Calculated properties

Task: estimate the r2SCAN+rVV10 result for a (0001)-oriented surface of PtGe$_2$Te$_2$I$_2$Cl$_2$ (P-3m1, #164).
Answer: ionization energy 5.52 eV